Calculated properties

r2SCAN run on tetragonal Sr2NbO4 [I4/mmm], (001) surface plane finished: r²SCAN adsorption energy E_ads of molecularly adsorbed CH4 = -0.16 eV